[r2SCAN+U+rVV10] monoclinic LiMn₃Cl₈ [C2/m]: energy of formation = -1.57 eV per atom
[r²SCAN] rhombohedral CuAu₄Al₂ [R3̄m]: energy of formation = -0.29 eV per atom
[r²SCAN] cubic YPb₃ [Pm3̄m]: energy of formation = -0.37 eV per atom [experiment: formation enthalpy -112.1 kJ/mol (direct isoperibol calorimetry)]
[r²SCAN] orthorhombic LaFeZr₂N₄ [Cmcm]: energy of formation = -1.49 eV per atom
[r2SCAN+U] tetragonal Mg₆MnVO₈ [P4/mmm]: energy of formation = -2.78 eV per atom
[r2SCAN+rVV10] Rb2CeCuCl8 [P-1]: energy of formation = -1.92 eV per atom
[r2SCAN+U+rVV10] monoclinic MnBr₄ [P2/c]: energy of formation = -0.59 eV per atom
[r²SCAN] tetragonal SrCa₂SiO [P4/mmm]: energy of formation = -1.56 eV per atom
[r2SCAN+rVV10] Rb2SrU2S7 [I4/mmm]: energy of formation = -1.71 eV per atom
[r2SCAN+rVV10] triclinic CuS₂Cl₆ [P1̄]: energy of formation = -0.45 eV per atom
[r²SCAN] orthorhombic Rh₃PtGa₂ [Pmc2₁]: energy of formation = -0.52 eV per atom
[r²SCAN] tetragonal Ti₂RhAl [I4/mmm]: energy of formation = -0.67 eV per atom
[r²SCAN] Pb4ScTa3O13 [R3m]: energy of formation = -2.57 eV per atom
[r²SCAN] hexagonal RhB: energy of formation = -0.43 eV per atom
[r²SCAN] orthorhombic La₂Cu₃Au [Fmmm]: energy of formation = -0.40 eV per atom
[r²SCAN] NdPtSi [I41md]: energy of formation = -1.24 eV per atom